{"compound": "C18H15BrO3", "space_group": "P2_1, monoclinic", "method": "r2SCAN+rVV10 shifted to the HSE06 gap", "onset of direct absorption at 1 per μm [eV]": 3.95, "calculated onset above band gap [eV]": 0.20, "onset of direct absorption at 10 per μm [eV]": 4.22, "direct absorption at 589 nm [per μm]": 0.00, "efficiency of an ideal solar cell 0.5 μm thick by direct absorption [%]": 0.1}